DFT results

MoTe2, 2D form, two monolayers stacked with a 180° twist, tellurium above molybdenum / DFT-LDA / electron affinity 4.1 eV
ordered In0.5Ga0.5S, 2D form, bilayer, 180° twist, S above a hollow site / rVV10 (remark: doubtful) / electron affinity 5.1 eV
InTe, 2D form, bilayer, 180° twist, Te above a hollow site / PBE+D3(BJ) / electron affinity 4.1 eV
ZrSSe, 2D form, two monolayers stacked with a 180° twist, selenium above zirconium / DFT-LDA / electron affinity 5.4 eV